First-principles data

Q: What does TASK give for Ga4P3Sb [Amm2] (on the lattice of In4P3Sb)?
A: The calculated electronic band gap is 0.00 eV.